Crystal  Symmetry  Method  Result
hexagonal CaMgMo3O8  P63mc, #186  r2SCAN  crystallographic density D_x 5.16 g/cc; cohesive energy (E_coh) 5.80 eV atom⁻¹
Rb2Be2O3  C2/c  r2SCAN+rVV10  crystallographic density D_x 3.25 g/cc; E_hull (compound itself excluded from the hull) 43 meV atom⁻¹; cohesive energy (E_coh) 4.85 eV atom⁻¹
trigonal NiSbTe  P3m1, #156  r2SCAN+rVV10  crystallographic density D_x 7.67 g/cc; E_hull (compound itself excluded from the hull) 46 meV atom⁻¹; cohesive energy (E_coh) 3.60 eV atom⁻¹; density of states at the Fermi energy 0.36 per eV per atom
rhombohedral HfO3Pb  R-3c, #167  r2SCAN+rVV10  crystallographic density D_x 10.44 g/cc; cohesive energy (E_coh) 6.47 eV atom⁻¹